Computed values

Q: What does r2SCAN+rVV10 give for (NH3)2·H2O (space group P21/c)?
A: The E_form is -0.56 eV per atom.

Q: What does DFT (r2SCAN) give for La2AuO4 (space group I4/mmm)?
A: The E_form is -2.69 eV per atom.

Q: What does DFT (r2SCAN) give for Sc3NbMn8 (space group P1)?
A: The E_form is -0.09 eV per atom.

Q: What does r2SCAN+rVV10 give for C30H30N8O6 (space group P-1)?
A: The E_form is -0.17 eV per atom.

Task: estimate the DFT (r2SCAN) result for Zr4Ag3 (space group I4/mmm).
Answer: E_form -0.10 eV per atom

Q: What does DFT (r2SCAN) give for Cu3SeCl2 (space group Cc)?
A: The E_form is -0.43 eV per atom.

Task: estimate the r2SCAN+rVV10 result for K2GaSbBr6 (space group R3).
Answer: E_form -1.16 eV per atom

Q: What does DFT (r2SCAN) give for Dy2ZrS5 (space group Pnma)?
A: The E_form is -2.19 eV per atom.